Calculated properties

Within r²SCAN+rVV10, rhombohedral Mn1 S2 Se4 V2 (R3m) (at 300 K) is found to have a frequency at 50% cumulative lattice thermal conductivity for 100 nm grains of 87 1/cm and a frequency at 90% cumulative lattice thermal conductivity for 100 nm grains of 156 1/cm.